TlV2O4(IO3)3 (Ima2) | r²SCAN | formation energy relative to the convex hull: 6 meV per atom | atomization energy per atom: 3.89 eV/atom | crystal density: 5.14 g/cm^3 | formation energy E_f calculated with spin–orbit coupling (SOC): -1.126 eV/atom
half-Heusler BiNiTm | r²SCAN (remark: 4f levels left out) | bandgap pressure coefficient αP: 3.2 meV/GPa | calculated derivative of the band gap with respect to ln V: -0.29 eV | calculated derivative of the smallest direct gap with respect to ln V: -8.62 eV | K: 92.9 GPa
Al4La3Si4 (#71) | r²SCAN | spectral width of the indefinite-permittivity range: 0.00 eV | average imaginary part of the interband relative permittivity (800–2500 nm): 48
RhFeV6 (#65) | r²SCAN | magnetization: 0.089 T | spin polarization at the Fermi level: 13 %
VIr2Si (#123) | r²SCAN | atomic volume: 13 Å3/atom
C14H14O2 (#2) | r2SCAN+rVV10 | electron effective mass for density of states calculations: 3.7 mₑ | effective density of states in the conduction band at 300 K: 1.8e+20 cm^-3 | spacing of the two lowest CBs: 0.14 eV | hole effective mass: 5.8 mₑ | valence-band density-of-states effective mass: 5.4 mₑ | effective density of states in the valence band at 300 K: 3.1e+20 cm^-3
Zn3Ba4F14 (#189) | r²SCAN | elastic constant C11: 106 GPa | elastic constant C12: 51.0 GPa | elastic constant C13: 54.8 GPa | elastic constant C33: 98.8 GPa | elastic constant C44: 28.7 GPa
ordered NaHg0.5Cd0.5F4 (#2) | r²SCAN | plasma frequency: 0.38 eV | r.m.s. Fermi speed: 0.80 ×10⁵ m/s | ρλ: 300 ×10⁻¹⁶ Ω m² | smallest intraband plasma frequency: 0.09 eV | largest intraband plasma frequency: 0.63 eV | best-axis ρλ: 116 ×10⁻¹⁶ Ω m²
Cu3SrSi2 (#12) | r²SCAN | ρλ figure of merit along the worst transport axis: 26.0 ×10⁻¹⁶ Ω m²
Pt4Pd4Ta (#139) | r²SCAN | calculated band gap: 0.0 eV
SnMo5Ta6 (#71) | r²SCAN | enthalpy of formation: -0.2 eV/atom
AlNi9La2 (#65) | r²SCAN | average Bader charge of La: 1.42 e | average Bader charge of Ni: -0.50 e | average Bader charge of Al: 1.64 e